With r2SCAN meta-GGA, we obtain for Zr3CrSe6 [R-3, No. 148] a total magnetic moment per atom of 0.42 μ_B/atom.